Task: estimate the SevenNet-l3i5 (machine-learned potential) result for tetragonal Zr4CuHg (P4/mmm, No. 123).
Answer: GH 21.10 GPa, VRH Young's modulus 58.90 GPa, stiffness matrix element C11 110.9 GPa, stiffness matrix element C12 77.91 GPa, stiffness matrix element C13 91.74 GPa and stiffness matrix element C33 105.3 GPa

Task: estimate the DFT (PBEsol) result for CrReO4 (P-43m).
Answer: GH 14.35 GPa, VRH Young's modulus 40.74 GPa, stiffness matrix element C11 95.78 GPa, stiffness matrix element C12 78.90 GPa, stiffness matrix element C44 20.48 GPa and Poisson's ratio (Hill) 0.420

Task: estimate the DFT (PBEsol) result for monoclinic YScTa2O8 (P2, No. 3).
Answer: GH 49.87 GPa, VRH Young's modulus 133.0 GPa, highest phonon frequency at q = 0 for the cell used in the calculation 810.4 1/cm, E_mix (ref. YTaO4 and ScTaO4, both P2/c) 21.51 meV atom⁻¹, Poisson's ratio (Hill) 0.334 and speed of sound (longitudinal, polycrystalline) 5.286 km s⁻¹

Task: estimate the SevenNet-l3i5 (machine-learned potential) result for rhombohedral SnGeSeTe (R3m, No. 160).
Answer: GH 14.57 GPa, VRH Young's modulus 38.19 GPa, stiffness matrix element C11 67.98 GPa, stiffness matrix element C12 23.97 GPa, stiffness matrix element C13 25.20 GPa and stiffness matrix element C33 34.45 GPa

Task: estimate the DFT (PBE) result for cubic Zn3CdO4 (Pm-3m, No. 221).
Answer: GH 54.16 GPa, VRH Young's modulus 145.2 GPa, highest phonon frequency at q = 0 for the cell used in the calculation 507.8 1/cm, Poisson's ratio (Hill) 0.341, speed of sound (longitudinal, polycrystalline) 5.707 km s⁻¹ and polycrystalline transverse sound velocity 2.806 km s⁻¹

Q: What does DFT (PBEsol) give for hexagonal Y4SbAsS3 (P-6m2, No. 187) (remark: doubtful: differences from other cells or methods may come from unequal k-meshes, smearings or other settings)?
A: The GH is 33.10 GPa, the VRH Young's modulus is 85.24 GPa, the stiffness matrix element C11 is 112.0 GPa, the stiffness matrix element C12 is 57.22 GPa, the stiffness matrix element C13 is 39.28 GPa and the stiffness matrix element C33 is 108.4 GPa.

Task: estimate the PET-MAD-S 1.6 (machine-learned potential) result for monoclinic AlIn5P2As3Sb (Cm, No. 8).
Answer: GH 27.96 GPa, VRH Young's modulus 72.18 GPa, highest phonon frequency at q = 0 for the cell used in the calculation 357.9 1/cm, E_mix (ref. In6P2As3Sb and Al6P2As3Sb, both Cm) 13.43 meV atom⁻¹, Poisson's ratio (Hill) 0.291 and hardness (Vickers, empirical estimate) 4.222 GPa

Q: What does PET-OMat-S (machine-learned potential) give for orthorhombic Cd2MgZnS2Se2 (Fmm2, No. 42)?
A: The GH is 19.59 GPa, the VRH Young's modulus is 52.19 GPa, the highest phonon frequency at q = 0 for the cell used in the calculation is 302.1 1/cm, the E_mix (ref. CdZnSSe and CdMgSSe, both Pmm2) is 0.692 meV atom⁻¹, the Poisson's ratio (Hill) is 0.332 and the speed of sound (longitudinal, polycrystalline) is 4.230 km s⁻¹.

Task: estimate the MACE-MPA-0 (machine-learned potential) result for orthorhombic Si3GeSn2 (Imm2, No. 44).
Answer: GH 26.70 GPa, VRH Young's modulus 70.59 GPa, Poisson's ratio (Hill) 0.322, hardness (Vickers, empirical estimate) 4.032 GPa, speed of sound (longitudinal, polycrystalline) 4.863 km s⁻¹ and polycrystalline transverse sound velocity 2.493 km s⁻¹

Q: What does PET-OMAD-S (machine-learned potential) give for cubic SnSi3C4 (P-43m, No. 215)?
A: The GH is 144.9 GPa, the VRH Young's modulus is 347.0 GPa, the highest phonon frequency at q = 0 for the cell used in the calculation is 818.9 1/cm, the E_mix (ref. SiC and SnC, both F-43m) is 95.22 meV atom⁻¹, the Poisson's ratio (Hill) is 0.197 and the hardness (Vickers, empirical estimate) is 21.88 GPa.

Task: estimate the PET-OMat-S (machine-learned potential) result for cubic NiPdAl4O8 (F-43m, No. 216).
Answer: GH 31.88 GPa, VRH Young's modulus 90.30 GPa, highest phonon frequency at q = 0 for the cell used in the calculation 739.1 1/cm, E_mix (ref. NiAl2O4 and PdAl2O4, both Fd-3m) 19.65 meV atom⁻¹ and Poisson's ratio (Hill) 0.416

Q: What does Stillinger-Weber (force field) give for trigonal Cd2Zn2S3Te (P3m1, No. 156)?
A: The GH is 34.62 GPa, the VRH Young's modulus is 91.01 GPa, the stiffness matrix element C11 is 142.7 GPa, the stiffness matrix element C12 is 65.64 GPa, the stiffness matrix element C13 is 50.94 GPa and the stiffness matrix element C33 is 120.3 GPa.

Task: estimate the PET-MAD-S 1.6 (machine-learned potential) result for Hf6C5 (C2/m).
Answer: GH 147.7 GPa, VRH Young's modulus 349.1 GPa, Poisson's ratio (Hill) 0.182, speed of sound (longitudinal, polycrystalline) 5.501 km s⁻¹, polycrystalline transverse sound velocity 3.431 km s⁻¹ and Debye temperature ΘD from the average sound velocity 471.4 K

Q: What does DFT (PBE) give for θ-alumina (C2/m, No. 12)?
A: The GH is 101.2 GPa and the VRH Young's modulus is 256.7 GPa.
As measured, Al2O3 (phase not stated) has a shear modulus of 155 GPa (ceramic, 99.9% purity). As measured, Al2O3 (α, R-3c) has a Young's modulus of 390 GPa (ceramic).

Task: estimate the MACE-MPA-0 (machine-learned potential) result for Pt4AlGa7 (P-43m).
Answer: GH 18.02 GPa, VRH Young's modulus 50.77 GPa, highest phonon frequency at q = 0 for the cell used in the calculation 239.9 1/cm, E_mix (ref. PtGa2 and PtAl2, both Fm-3m) 1.069 meV atom⁻¹, Poisson's ratio (Hill) 0.409 and speed of sound (longitudinal, polycrystalline) 3.422 km s⁻¹

Task: estimate the DFT (PBEsol) result for monoclinic TaNbP2 (Pc, No. 7).
Answer: GH 120.3 GPa, VRH Young's modulus 303.3 GPa, Poisson's ratio (Hill) 0.260, speed of sound (longitudinal, polycrystalline) 6.426 km s⁻¹, polycrystalline transverse sound velocity 3.659 km s⁻¹ and Debye temperature ΘD from the average sound velocity 485.5 K